Calculated properties

Within vdW-DF2, Li substituting for Au in Zr3Au2Al in Fd-3m (1 in 8) (remark: doubtful) is found to have a total magnetic moment per cell of 0.458 Bohr magnetons and a largest local spin magnetic moment μ<sub>spin</sub> of 0.053 Bohr magnetons.
Within vdW-DF2, a substitutional phosphorus impurity at the oxygen site (P<sub>O</sub>) (4-fold site) in MoBa<sub>3</sub>O<sub>6</sub> in No. 12 (1 in 18) is found to have a total magnetic moment per cell of 1 Bohr magnetons and a largest local spin magnetic moment μ<sub>spin</sub> of 0.321 Bohr magnetons.
A neutral phosphorus vacancy (V<sub>P</sub>) (site 1 of 6) in ordered Ga<sub>0.375</sub>Al<sub>0.625</sub>P<sub>0.75</sub>As<sub>0.25</sub> in No. 6 (32-atom cell) was studied in GGA-PBEsol, where its total magnetic moment per cell equals 0.998 Bohr magnetons and its largest local spin magnetic moment μ<sub>spin</sub> equals 0.099 Bohr magnetons.
Within HSE, a substitutional aluminum impurity at the rhodium site (Al<sub>Rh</sub>) in RhMn<sub>3</sub>N in No. 115 (1 in 8) is found to have a total magnetic moment per cell of 0.364 Bohr magnetons and a largest local spin magnetic moment μ<sub>spin</sub> of 3.670 Bohr magnetons.